Computed values

r2SCAN+SOC predicts that YCu2Sn (space group Fm-3m, No. 225) has a theoretical energy gap of 0.00 eV.

mBEEF predicts that ilmenite-type MgGeO3 (space group R-3) (-3% uniaxial strain along [0001]) (remark: doubtful: the differences between the cells may be largely numerical noise or rounding) has an E_strained − E_unstrained of 8.092 meV per atom and an applied uniaxial stress (σ > 0 for tension) of -9.277 GPa.

WC predicts that MoCu3 (space group Pm-3m, No. 221) (remark: not the ground state) has a total magnetic moment per atom of 0.37 μB per atom.

r2SCAN gives MgB2GeN4 (space group I-42m, No. 121) (pressure: 16 GPa) (remark: without LO-TO splitting) a highest Γ-point phonon frequency of 989 1/cm.

PBEsol predicts that Ni2TaAl3 (space group Cmmm) has an electronic DOS in a window of about ±0.2 eV centered on the Fermi energy of 0.541 states/eV per atom, a VRH shear modulus G of 79.69 GPa, a Young's modulus (Voigt–Reuss–Hill average) of 205.6 GPa, a Poisson's ratio (Hill) of 0.290, a longitudinal wave speed c_L in a polycrystal of 5.888 km/s and a speed of sound (shear waves, polycrystal) of 3.202 km/s.

r2SCAN+D3(BJ) predicts that H3BOF4 (space group P-1, No. 2) (pressure: 1.5 GPa) (remark: without LO-TO splitting) has a highest Γ-point phonon frequency of 3291 1/cm.

MACE-MPA-0 (machine-learned potential) predicts that Pb3CdSn2Se6 (space group Amm2, No. 38) (remark: without LO-TO splitting) has a highest Γ-point phonon frequency of 143 1/cm.

In experiments on unstrained GaN (zincblende, F-43m), the static permittivity is 9.3. PBEsol+D3(BJ) gives zinc-blende GaN (space group F-43m, No. 216) ((110) in-plane biaxial strain of -1.2%) a static k value of 10.0.